Computed values

Compound, Symmetry, System, Method, Remark, Result
rhombohedral Ca₂Pd₃Bi, "R3̄m, #166", -, vdW-DF-cx, -, average DOS within approximately ±0.4 eV of the Fermi level 0.452 states/eV per atom
Ca5Au2Sn, Fmmm, -, TM, -, average DOS within approximately ±0.4 eV of the Fermi level 0.654 states/eV per atom
tetragonal Ti₂CoCu₂, "I4/mmm, #139", -, GGA-PBEsol, -, average DOS within approximately ±0.4 eV of the Fermi level 0.996 states/eV per atom
orthorhombic Ti₂Cr₂GaS₈, "Imm2, #44", "neutral V_Ti defect, calculated in a cell of 26 atoms", SCAN+rVV10, "doubtful: the average over energy may be far from the value at the Fermi level itself, and can even change the other way", average DOS within approximately ±0.4 eV of the Fermi level 0.106 states/eV per atom; spin polarization near the Fermi level 56.70 %
monoclinic V₅Al₃, "C2/m, #12", -, BEEF-vdW, -, average DOS within approximately ±0.4 eV of the Fermi level 0.914 states/eV per atom
tetragonal Pd₇GaAs₂, "I4/mmm, #139", "neutral Pdᵢ defect, calculated in a cell of 30 atoms", MS1, -, average DOS within approximately ±0.4 eV of the Fermi level 0.370 states/eV per atom
trigonal Sr₂Au₆Ge₃, "P31m, #157", -, r2SCAN+SOC, -, average DOS within approximately ±0.4 eV of the Fermi level 0.375 states/eV per atom
tetragonal YGeS, "I4/mmm, #139", "Bi_Ge defect, 1 out of 10", HSE, -, average DOS within approximately ±0.4 eV of the Fermi level 0.270 states/eV per atom
E-phase TiNiSi, -, "neutral V_Si defect, calculated in a cell of 24 atoms", DFT-LDA, -, average DOS within approximately ±0.4 eV of the Fermi level 0.718 states/eV per atom
tetragonal La₂Pd₄Zn₃In, "P4̄m2, #115", -, r²SCAN, -, average DOS within approximately ±0.4 eV of the Fermi level 0.580 states/eV per atom
tetragonal CaMgIn, "P4/nmm, #129", "Zn_Mg defect, 1 out of 16", r2SCAN+SOC, -, average DOS within approximately ±0.4 eV of the Fermi level 0.473 states/eV per atom
Cu10Hg4AlGa, Cmmm, -, GGA-PBEsol, -, average DOS within approximately ±0.4 eV of the Fermi level 0.244 states/eV per atom